Calculations on an O atom (bonded to 2 In and 1 Ga at 1.85 to 2.09 Å) in amorphous In-Ga oxide (In:Ga = 1:2) (defect-free, quenched sample 8) with r2SCAN meta-GGA (remark: such values missed their lab check; a learned potential made the glass) yield a ¹⁷O quadrupole coupling constant (C_Q) of 5.89 MHz and a quadrupole asymmetry parameter η of 0.37.
With RPBE on rescaled rev-vdW-DF2 geometries, we obtain for subsurface interstitial H under the N-terminated ε-TaN(10-11) surface (the most weakly bound atom of an adsorbed layer of 9.5 H atoms/nm² (8 per cell), with the others left on the surface, most stable site 2.15 to 4.3 Å deep) (remark: the same calculation in rev-vdW-DF2 missed its lab check on pure metals) an energy relative to the H adatom of 0.91 eV.
Calculations on a Si-site vacancy with H added, near the interface of SiO$_{2}$ on the polar faces of 4H-SiC (4H-SiC(0001) Si-face/SiO$_{2}$, interface no. 1, 0.7 Å on the semiconductor side) with HISS (remark: one site in one model; includes a wider rearrangement of the stack; a broken-symmetry spin state; the same calculation in HSE06 missed its lab check) yield an ε(0/-1) − E$_{VBM}$, 4H-SiC of 2.08 eV.
With DD-PBE0 on HSE06 geometries, we obtain for a Ta$_{\mathrm{Zr}}$-Mg$_{\mathrm{Zr}}$ pair in baddeleyite (zirconia) (charge 0, spin 1/2, about C1 symmetry, nucleus: Zr with 7 O at 2.03 to 2.27 Å, 2.2 Å from the atom with the most spin) (remark: this charge is never the stable one; the isotropic part lacks core polarization) an axial hyperfine parameter b of ⁹¹Zr (defined by A∥ = a + 2b) of 0.61 MHz.
With HSE06 ΔSCF on r²SCAN+rVV10 geometries, we obtain for a surface Y atom (bonded to 5 O, and to Cl of the adsorbate; 1.1 Å below the adsorbate-free surface's top heavy atom; Y-O 2.17 to 2.31 Å, Y-adsorbate Cl 2.74 Å; one of 4 alike) beside reacted HfCl4 (split into Cl3Hf (on O and Y) and Cl (on Y)) on clean bixbyite Y$_{2}$O$_{3}$(111) surface (surface concentration Γ = 0.52 nm⁻²) (remark: its lab check passed, but had no case like this; its calibration, in a metal, may not carry over; other products may be lower; less sure for a transition metal in a compound) an Y 3d5/2 BE (vs. E$_{vac}$ of the adsorbate-free surface, one-point calibration to experiment) of 161.01 eV.
With r²SCAN+rVV10, we obtain for a 4-atom Mo cluster on the bare m-WO$_{3}$(001) surface (lowest-energy geometry found, no chemical reaction with the support) (remark: this method missed its lab check; an atom lies within the surface; rests on an intact structure that is metastable against reacting with the surface) an island binding energy per atom with respect to well-separated adatoms (> 0 if bound) of -0.34 eV.
Calculations on a Zn atom (bonded to 4 O; to 5 O without the defect; 3.22 Å from the defect) at an O vacancy holding two H (charge 0; as two H on metals; the missing O was bonded to 4 Zn; nearest metals Zn at 1.6 Å, Zn at 2.1 Å, Zn at 2.1 Å, Zn at 2.7 Å and Zn at 3.5 Å) in amorphous gallium-zinc oxide (1:5 Ga:Zn) with HSE06 on r²SCAN geometries (remark: such values missed their lab check; a learned potential made the glass; includes a lasting rearrangement of the glass) yield a ⁶⁷Zn NMR quadrupolar coupling parameter C_Q of -33.1 MHz.
Calculations on polar orthorhombic (Pca21) Hf0.5Zr0.5O2 with S on 1.56% of the anion sites (stress-free, one quasi-random Hf16Zr16O63S cell, uniform polarization reversal with the polar and spacer layers swapping roles) with r²SCAN+rVV10 (remark: another path to the same state is lower) yield a transition-state volume per cation of 35.97 Å3 and a computed bandgap (at the transition state) of 4.28 eV.
Calculations on a Zr atom (bonded to 6 O at 1.99 to 2.47 Å; 2.3 Å from the defect's centre; 1.5 Å into the orthorhombic Hf0.5Zr0.5O2 from the interface) at an O vacancy (charge +2; 0.4 Å into the orthorhombic Hf0.5Zr0.5O2 from the interface) in a stack of o-Hf$_{0.5}$Zr$_{0.5}$O$_{2}$(100) on a-SiO$_{2}$ with HSE06 hybrid DFT (remark: one small model of the interface; the alloy is an ordered stand-in) yield a ground-state intrinsic atomic orbital charge q$_{IAO}$ of Zr of 1.65 e.
Calculations on an In atom (bonded to 6 O; 2.52 Å from the defect) at interstitial H (charge +1; as a hydroxyl; nearest metals Zn at 2.5 Å, In at 2.5 Å, Ga at 2.7 Å, In at 2.7 Å and In at 2.9 Å) in amorphous multicomponent oxide with In, Ga and Zn cations in a mole ratio of 2:1:1 with LAK on r²SCAN geometries (remark: such values missed their lab check, which had only other elements; a learned potential made the glass; includes a lasting rearrangement of the glass; the sign means little, as η is near 1) yield a ¹¹⁵In nuclear quadrupole coupling constant (C_Q) of -197 MHz.
With rev-vdW-DF2//r²SCAN+rVV10, we obtain for the reaction Si3H8(g) + H* → Si2H5* + SiH4(g) (exchange with a surface group; the molecule's Si atom gives one of its own H atoms to the leaving group, and takes the surface's) at a surface Sn atom next to Ge on H-passivated Ge(001)-(2×1) (periodic surface cell, 2.56 nm²) (remark: not checked against measurements; a lower path may exist) an activation energy from the adsorbed state of 1.63 eV, a saddle-point energy relative to the separated reactants of 1.19 eV, a reverse activation barrier measured from the adsorbed final state of 1.95 eV and an overall energy barrier including desorption (largest rise from any state to a later one) of 1.63 eV.
With HISS, we obtain for O$_{2}$ as a molecular interstitial in an amorphous oxide with cation composition In:Ga = 1:1 (remark: a learned potential made the glass; not checked against measurements; only 4 of 8 sites gave a value; it may sooner change its charge at most sites; a lower hop is often missed; one hop doesn't show how mobile it is; the sites that gave a value needn't be typical) a SD of the minimum one-step O$_{2}$ hopping barrier across sites bordering voids (charge state 0) of 0.47 eV.
Calculations on a free-standing 1.14 nm thick (110) film of WSi$_{2}$ (tungsten disilicide) (I4/mmm, #139) (5-atomic-layer slab, ordered O adsorption on the top side at a coverage of 5.6 × 10¹⁴ atoms/cm²) with PBEsol on rescaled r²SCAN geometries (remark: not checked against measurements) yield an energy of adsorption per oxygen atom from 1/2 O$_{2}$, negative when bound, neglecting zero-point vibrations of -3.28 eV.
Calculations on the reaction ScCp2Cl* + H* → ScCpCl* + CpH* on Al/Sc-terminated Al3Sc(111) precovered with 10.3 H per nm² (cell cross-section 2.03 nm^2) with r²SCAN+rVV10//rev-vdW-DF2 (remark: the same calculation in rev-vdW-DF2 missed its lab check on clean surfaces' barriers; only an estimate, as no saddle converged; the clean surface's cell may differ in width; the clean surface's value is doubtful; it binds differently on the clean surface) yield a change in transition-state energy from the clean surface, with both energies relative to the gas of 1.58 eV.
Calculations on gaseous CHI2 (name: diiodomethyl radical) with binary-encounter-Bethe (BEB) theory on Hartree-Fock orbitals with an ωB97M-V threshold (remark: this method missed its lab check) yield a maximum total electron ionization cross section σ$_{max}$ of 12.6 Å².
With PBEsol on HSE06 geometries, we obtain for a Ni$_{\mathrm{Sn}}$ center in rutile tin dioxide (charge +1, spin 1/2, about C2v symmetry, nucleus: O with 1 Ni at 1.93 Å and 2 Sn at 2.30 Å, with the most spin) a ¹⁷O hyperfine coupling (A$_{xx}$ + A$_{yy}$ + A$_{zz}$)/3 of -17.3 MHz, a ¹⁷O anisotropic HFCC A$_{aniso}$ (A∥ = A$_{iso}$ + 2A_aniso) of -59.2 MHz, a ¹⁷O NQCC of 0.43 MHz and a net spin within the atom's Voronoi cell of 0.424 electrons.